{"compound": "rhombohedral Sc2GeSe4", "space_group": "R3m", "system": "As dopant on a Se site (site 1 of 4), 1 in 16", "method": "DFT (LDA)", "remark": "doubtful: it includes the strain energy of another functional's geometry", "substitution energy [eV]": 0.98}
{"compound": "rhombohedral Ag2Cu5", "space_group": "R-3m", "system": "(11-20)-oriented surface, 5.3 Å film", "method": "hybrid DFT (HSE06)", "theoretical electronic band gap [eV]": 0.00}
{"compound": "trigonal TaW3S3Se5", "space_group": "P3m1", "system": "neutral Ta-on-W antisite defect (next to 6 Se), 36-atom cell, from the pure elements", "method": "rev-vdW-DF2", "formation energy [eV]": -0.60}
{"compound": "monoclinic Cu4Ni2SiGeO10", "space_group": "Cm", "method": "PET-OMat-S (machine-learned potential)", "Hill shear modulus [GPa]": 42.39, "Hill Young's modulus E_H [GPa]": 112.8, "maximum zone-centre vibrational frequency of the computational cell [cm-1]": 917.6, "enthalpy of mixing ΔH_mix from the C2/m end members Cu2NiSiO5 and Cu2NiGeO5 [meV atom⁻¹]": 1.363, "isotropic Poisson ratio (VRH)": 0.330, "polycrystalline longitudinal elastic wave velocity v_l [km/s]": 5.837}
{"compound": "tetragonal Cd4AsSe2I", "space_group": "I-42m", "system": "(100)-oriented surface, 15.6 Å film", "method": "hybrid DFT (HSE06)", "E_vac − E_VBM [eV]": 5.40}
{"compound": "trigonal AuAg8In3", "space_group": "P3m1", "method": "DFT (r2SCAN)", "unit-cell edge length a [Å]": 3.049, "lattice parameter c [Å]": 28.10}
{"compound": "Sc6SiAs2Se3", "space_group": "C2/m", "system": "neutral Se vacancy (site 2 of 2), 36-atom cell, from the pure elements", "method": "hybrid DFT (HSE06)", "remark": "doubtful: it includes the strain energy of another functional's geometry", "formation energy [eV]": 4.27}
{"compound": "orthorhombic Hf2Nb2CN2", "space_group": "Imm2", "system": "(010)-oriented surface, 8.9 Å film", "method": "DFT (r2SCAN)", "surface energy per unit area [J/m2]": 1.77}